{"formula": "dissociation of HNiPr2⁺ into CH3CHNHCH(CH3)2⁺ and CH3 in the gas phase", "case": "parent molecule: diisopropylamine", "xc": "ωB97M-V//ωB97X-D3(BJ)", "remark": "not checked against measurements", "energy change on dissociation at 0 K [eV]": 0.77}